| Compound | Symmetry | Theory | Remark | Bulk modulus [GPa] |
|---|---|---|---|---|
| CuAlTe2 (copper aluminum ditelluride) | I-42d | r2SCAN | - | 56 |
| Fe2Pt3Ni4 | C2/m | r2SCAN | - | 215 |
| BiNbTi6 | Amm2 | PBEsol | - | 117 |
| AuNiPd2 | P4/mmm | MACE-MPA-0 (machine-learned potential) | - | 156 |
| GaZr2Hf4Sb2 | Amm2 | PET-MAD-S 1.6 (machine-learned potential) | - | 109 |
| LiFeTi2O6 | R3 | PBEsol | not the ground state | 156 |
| Ni3Pt2La | P6/mmm | r2SCAN | - | 159 |
| Al7P4SbAs2 | P1 | r2SCAN | - | 80 |
| Sr4SSe3 | P2/c | PBEsol | - | 47 |
| Hf2Ti2BiSb | I4mm | SevenNet-0 (machine-learned potential) | - | 113 |
| Zn2Rh3Mo | P4/mmm | PET-OMAD-S (machine-learned potential) | - | 210 |
| Pt2MgSrSi2 | P-3m1 | PET-OMAD-S (machine-learned potential) | - | 93 |